Compound, Case, Theory, Remark, Result
"Si(100)-(2×1), with one H on each dimer atom", "etch step (*Si)2(*SiH)SiF + HF(g) + H2O(g) → (*Si)(*SiH)SiF2 + *SiH + H2O(g) (HF breaking the Si-Si back bond, with H2O as the proton's relay), 1.18 nm² cell", RPBE//r²SCAN+rVV10, not checked against measurements, "total co-adsorption energy of the two molecules in the initial state, negative for binding -0.28 eV; reaction energy ΔE = E(separated products) − E(separated reactants) -0.33 eV; reaction energy from the separated reactants to the adsorbed products, before desorption -0.22 eV; desorption energy of the product molecule -0.11 eV"
amorphous SiO2 with 1.4 free OH per nm², "etch step (*O)3Si(OH) + HF(g) + HF(g) → (*O)3SiF + HF(g) + H2O(g) (HF replacing OH, with a second HF as the proton's relay), at the Si that starts bonded to O at 1.62, O at 1.63, O at 1.65 and O at 1.66 Å, whose 1.62 Å bond breaks, 1.45 nm² cell", HSE06-D3(BJ)//r²SCAN+rVV10 with a ωB97M-V cluster correction, "not checked against measurements; one patch of a glass that a learned potential made; one site of one small amorphous model; the surface is metastable, as it has a lower form", energy change on co-adsorbing the two unreacted molecules (negative means bound) -1.30 eV; reaction energy ΔEr (free reactants → free products) -0.38 eV; reaction energy from separated reactants to adsorbed products -0.85 eV; combined desorption energy of the two volatile products 0.47 eV
"β-phase Si₃N₄(101̄0) with mixed surface termination, 4.5 NH₂ plus 4.5 NH per nm²", "etch step (*N)2SiF2 + HF(g) + NH3(g) → (*N)SiF3 + *NH + NH3(g) (HF breaking the Si-N back bond, with NH3 as the proton's relay; once the site has reacted with 1 HF), 1.32 nm^2 surface supercell", HSE06-D3(BJ)//r²SCAN+rVV10, not checked against measurements, "total co-adsorption energy of the two molecules in the initial state, negative for binding -1.40 eV; reaction energy ΔE = E(separated products) − E(separated reactants) -1.06 eV; reaction energy from the separated reactants to the adsorbed products, before desorption -1.46 eV; desorption energy of the product molecule 0.41 eV"